First-principles data

Task: estimate the DFT-PBEsol result for PtGe in P63mc (remark: doubtful).
Answer: DOS within ~0.2 eV of EF 0.357 states/eV per atom and average band velocity magnitude at EF 3.605 10⁵ m/s

Q: What does DFT-r2SCAN give for Li3In2 in R-3m (+4.5% shear strain between [1-100] and [0001])?
A: The DOS within ~0.2 eV of EF is 0.202 states/eV per atom, the elastic strain energy is 2.301 meV per atom and the shearing stress (τ) is 0.926 GPa.

Task: estimate the DFT-r2SCAN result for CuIrW2 in Pmm2, No. 25.
Answer: DOS within ~0.2 eV of EF 0.607 states/eV per atom, average band velocity magnitude at EF 4.240 10⁵ m/s, G_Hill 109.4 GPa, VRH-averaged elastic modulus E 292.9 GPa, orientationally averaged unscreened plasma frequency 5.046 eV and orientation-averaged ρλ product 9.856 10⁻¹⁶ Ω m²

Q: What does PW91 give for Al6TaW in Cmmm, No. 65?
A: The DOS within ~0.2 eV of EF is 0.366 states/eV per atom.

Q: What does DFT (LDA) give for C15 Al2Sc?
A: The DOS within ~0.2 eV of EF is 0.613 states/eV per atom.

Task: estimate the DFT-r2SCAN result for Au (-1% equibiaxial strain in (001)).
Answer: DOS within ~0.2 eV of EF 0.269 states/eV per atom, average band velocity magnitude at EF 14.29 10⁵ m/s, orientationally averaged unscreened plasma frequency 9.154 eV, basal-plane Drude plasma energy ħω_p 9.149 eV, c-axis Drude plasma frequency 9.164 eV and orientation-averaged ρλ product 8.490 10⁻¹⁶ Ω m²
When unstrained Au (Fm-3m) is measured, the plasma energy is 9 eV (approximate, Drude plasma energy), the plasma energy is 9 eV and the plasma energy is 9 eV (Drude, interband term separate).

Q: What does DFT (LDA) give for body-centered cubic Re?
A: The DOS within ~0.2 eV of EF is 1.007 states/eV per atom, the average band velocity magnitude at EF is 7.612 10⁵ m/s, the orientationally averaged unscreened plasma frequency is 11.05 eV and the orientation-averaged ρλ product is 3.491 10⁻¹⁶ Ω m².

Q: What does DFT-PBE give for ZrAl3 in Pm-3m (on the lattice of ZrIr3)?
A: The DOS within ~0.2 eV of EF is 0.416 states/eV per atom, the average band velocity magnitude at EF is 7.465 10⁵ m/s, the G_Hill is 93.06 GPa, the VRH-averaged elastic modulus E is 231.9 GPa, the C11 is 252.9 GPa and the C12 is 101.9 GPa.
In the lab, unstrained ZrAl3 (phase not stated) shows a Young's modulus of 196 GPa (phase of the measured sample not explicitly stated).

Q: What does DFT-PBEsol give for N3VZr2 in I4/mmm, No. 139 (remark: not the ground state)?
A: The DOS within ~0.2 eV of EF is 0.543 states/eV per atom, the spin polarization ratio near the Fermi energy is 34.69 %, the G_Hill is 142.2 GPa, the VRH-averaged elastic modulus E is 358.5 GPa, the C11 is 449.1 GPa and the C12 is 202.0 GPa.

Q: What does DFT-PBEsol give for WC-type CMo (at p = 10 GPa)?
A: The DOS within ~0.2 eV of EF is 0.202 states/eV per atom, the average band velocity magnitude at EF is 5.901 10⁵ m/s, the G_Hill is 273.0 GPa, the VRH-averaged elastic modulus E is 671.7 GPa, the C11 is 709.6 GPa and the C12 is 262.8 GPa.

Q: What does DFT-r2SCAN give for NaSbZn in P4/nmm, No. 129?
A: The DOS within ~0.2 eV of EF is 0.064 states/eV per atom.

Q: What does DFT-r2SCAN give for Al5TaTiW in P4/mmm, No. 123?
A: The DOS within ~0.2 eV of EF is 0.485 states/eV per atom.

Q: What does DFT (LDA) give for CuRu in P-6m2, No. 187 (lattice parameters set to RuIr values)?
A: The DOS within ~0.2 eV of EF is 1.355 states/eV per atom and the average band velocity magnitude at EF is 3.432 10⁵ m/s.

Task: estimate the DFT-r2SCAN result for cubic SiV3 (at p = 6 GPa).
Answer: DOS within ~0.2 eV of EF 1.400 states/eV per atom

Task: estimate the DFT-r2SCAN result for IrSi in Pnma (on the lattice of NiSi).
Answer: DOS within ~0.2 eV of EF 0.454 states/eV per atom

Q: What does DFT-r2SCAN give for AgMo3 in P4/mmm, No. 123 (remark: doubtful)?
A: The DOS within ~0.2 eV of EF is 0.887 states/eV per atom.

Q: What does DFT (LDA) give for Ge2Si2TaW in P4mm, No. 99?
A: The DOS within ~0.2 eV of EF is 0.238 states/eV per atom.

Task: estimate the DFT-PBEsol result for CdGeN2 in R3m, No. 160 (lattice parameters set to ZnGeN2 values).
Answer: DOS within ~0.2 eV of EF 0.096 states/eV per atom

Q: What does DFT (LDA) give for Cu2La in P6/mmm, No. 191?
A: The DOS within ~0.2 eV of EF is 0.593 states/eV per atom, the average band velocity magnitude at EF is 5.501 10⁵ m/s, the orientationally averaged unscreened plasma frequency is 5.372 eV, the basal-plane Drude plasma energy ħω_p is 5.793 eV, the c-axis Drude plasma frequency is 4.412 eV and the orientation-averaged ρλ product is 10.60 10⁻¹⁶ Ω m².

Q: What does DFT-PBEsol give for TiHfC2 in P4/mmm?
A: The DOS within ~0.2 eV of EF is 0.151 states/eV per atom, the average band velocity magnitude at EF is 5.286 10⁵ m/s, the G_Hill is 186.7 GPa, the VRH-averaged elastic modulus E is 450.2 GPa, the C11 is 495.9 GPa and the C12 is 159.2 GPa.

Task: estimate the DFT-r2SCAN result for AuInPd in F-43m, No. 216.
Answer: DOS within ~0.2 eV of EF 0.409 states/eV per atom, average band velocity magnitude at EF 10.18 10⁵ m/s, orientationally averaged unscreened plasma frequency 7.647 eV and orientation-averaged ρλ product 8.890 10⁻¹⁶ Ω m²

Q: What does DFT-PBEsol give for CSiTaW in P3m1, No. 156 (lattice parameters set to WMoCSi values)?
A: The DOS within ~0.2 eV of EF is 0.620 states/eV per atom, the average band velocity magnitude at EF is 2.953 10⁵ m/s, the orientationally averaged unscreened plasma frequency is 3.806 eV, the basal-plane Drude plasma energy ħω_p is 3.635 eV, the c-axis Drude plasma frequency is 4.128 eV and the orientation-averaged ρλ product is 11.49 10⁻¹⁶ Ω m².

Q: What does AM05 give for fluorite-type PtAl2 in Fm-3m?
A: The DOS within ~0.2 eV of EF is 0.390 states/eV per atom and the average band velocity magnitude at EF is 9.995 10⁵ m/s.

Task: estimate the RPBE result for antiperovskite AlLa3N in Pm-3m, No. 221 (lattice parameters set to La3InN values).
Answer: DOS within ~0.2 eV of EF 0.512 states/eV per atom

Q: What does LDA (VWN) give for β′-AgMg?
A: The DOS within ~0.2 eV of EF is 0.274 states/eV per atom and the average band velocity magnitude at EF is 13.32 10⁵ m/s.

Task: estimate the SCAN result for CHfRuW in P-6m2, No. 187 (lattice parameters set to HfWAlC values).
Answer: DOS within ~0.2 eV of EF 0.478 states/eV per atom

Task: estimate the DFT-PBE result for Si4TaW in Cmmm, No. 65.
Answer: DOS within ~0.2 eV of EF 0.229 states/eV per atom

Q: What does DFT-PBE give for PdRuSi2 in P4/mmm, No. 123?
A: The DOS within ~0.2 eV of EF is 0.443 states/eV per atom and the average band velocity magnitude at EF is 5.102 10⁵ m/s.

Task: estimate the DFT-PBE result for C2VZr in R3m, No. 160 (lattice parameters set to ZrSiC2 values).
Answer: DOS within ~0.2 eV of EF 0.592 states/eV per atom and average band velocity magnitude at EF 2.772 10⁵ m/s

Task: estimate the DFT-r2SCAN result for N2TiZr in P-6m2, No. 187 (lattice parameters set to HfZrN2 values).
Answer: DOS within ~0.2 eV of EF 0.319 states/eV per atom, orientationally averaged unscreened plasma frequency 3.990 eV, basal-plane Drude plasma energy ħω_p 3.074 eV, c-axis Drude plasma frequency 5.372 eV, orientation-averaged ρλ product 15.66 10⁻¹⁶ Ω m² and ρλ figure of merit for basal-plane transport 26.46 10⁻¹⁶ Ω m²

Q: What does DFT-PBE give for AuIn2 in Fm-3m, No. 225 (-1% uniaxial strain parallel to [110])?
A: The DOS within ~0.2 eV of EF is 0.347 states/eV per atom, the average band velocity magnitude at EF is 11.37 10⁵ m/s, the elastic strain energy is 0.334 meV per atom and the uniaxial stress σ (positive in tension) is -0.479 GPa.

Q: What does DFT-PBEsol give for Sr2N in R-3m (on the lattice of Ca2N)?
A: The DOS within ~0.2 eV of EF is 0.366 states/eV per atom, the average band velocity magnitude at EF is 4.084 10⁵ m/s, the G_Hill is 14.54 GPa, the VRH-averaged elastic modulus E is 40.27 GPa, the C11 is 110.8 GPa and the C12 is 47.70 GPa.